Simulation summary

With r2SCAN+rVV10, we obtain for Al1 Bi1 Sr2 Te5 (Cmc2₁) an effective electron mass in the a direction of 0.15 mₑ, a me* along c of 0.62 mₑ and an electron effective mass along the b axis of 1.4 mₑ.